Computed values

1. ordered Ga0.25Al0.75N (P-43m, cubic), Nd_Ga defect: r2SCAN with HSE06 band edges ZPL of the conduction-band-to-defect transition (initial charge state +1) 3.78 eV, lattice relaxation energy for electron capture by the +1 charge state 0.67 eV, avg. phonon energy (e⁻ capture at q = +1) 70 meV, S (Huang–Rhys, lower bound) for e⁻ capture at q = +1 9.6, classical barrier height E_b for radiationless electron capture at defect charge +1 3.62 eV, luminescence peak if a centre of charge +1 captures an electron radiatively 3.11 eV
2. GaSc3N (Pm-3m, cubic), dilute-limit Pt incorporation: r²SCAN (remark: it replaces Ga) solution energy at the solubility limit -0.04 eV, change in volume on solute incorporation -0.4 Å³ per solute atom
3. stannite GaZn2CuS4, Zn_Ga defect, under the most favorable growth conditions for the defect: r2SCAN with HSE06 band edges formation energy with the Fermi level at midgap -0.08 eV
4. ZnInGaO4 (R3m), Be on Zn's site: r2SCAN with HSE06 band edges (remark: further charges may be stable) number of unpaired spins in charge state +3 1, number of unpaired spins in charge state +1 1, number of unpaired spins in charge state 0 0.00